Simulation summary

With PBEsol, we obtain for Li2BaSiO4 (I-42m) (+2% biaxial strain in the (100) plane, other dimensions held) a conduction-band effective mass of 0.49 m_0.

Calculations on Pb (Im-3m) with r²SCAN yield a D(E) averaged from about 0.2 eV below to about 0.2 eV above E_F of 0.564 states/eV per atom and a Fermi-surface average of v_F of 13.66 10⁵ m/s.

With PBEsol+D3, we obtain for ilmenite-type zinc metasilicate (R-3, #148) (-1% biaxial strain in the (10-10) plane) a conduction-band effective mass of 0.34 m_0.

Experiment gives unstrained GaAs (F-43m) a density of 5.3161 g/cm³ (298 K, given as specific gravity). With r²SCAN, we obtain for SC16 gallium arsenide (+2.4% biaxial strain in the (001) plane) a ρ of 5.497 g/cm^3, an average distance from each atom to its closest neighbor of 2.426 Å, a shortest Ga–neighbor distance in the first coordination shell of 2.426 Å, a longest center-to-vertex distance in the Ga coordination polyhedron of 2.567 Å and an ε_zz (z normal to the (001) plane) of -1.179 %.